According to r2SCAN meta-GGA, an ordered alloy with Si substituting for 1 of 8 Ga atoms in gallium(III) arsenide (GaAs) (F-43m) (neutral Ga7SiAs8 cell of symmetry F-43m) (remark: good to about 1 Å³) has a ΔV per Si atom vs. the undoped host of 1.7 Å³.